Computed values

Compound; Space group; System; Method; Result
Ba2Zr2N5; P4/mmm, no. 123; -; SG4; atomic volume 17.1 A^3/atom
In4PSb3; I-42m; -; SOGGA; ΔH_f -0.04 eV/atom
MnRh2Al4; R-3m, no. 166; -; DFT-LDA; magnetic moment 0.42 μ_B/atom
CaSb2RuO6; R3, no. 146; -; PBEsol+DMFT; calculated energy gap 0.50 eV
WIr2Co; P4/mmm; -; SG4; "D(E) averaged from about 0.2 eV below to about 0.2 eV above E_F 0.847 states/eV per atom; average v_F 3.386 10⁵ m/s; total energy with respect to the Cmcm structure 82.89 meV atom⁻¹"
Ca3Ga2O6; I4/mmm, no. 139; +2% uniaxial deformation along [100], cell otherwise fixed; PET-OMat-S (machine-learned potential); "elastic strain energy 2.625 meV atom⁻¹; uniaxial stress σ (positive in tension) 3.254 GPa"
Ca2CoCuN2; Pmmm, no. 47; -; BLYP; magnetic moment 0.00 μ_B/atom
Cu7Ru; Fm-3m, no. 225; -; DFT (PBEsol); atomic volume 11.8 A^3/atom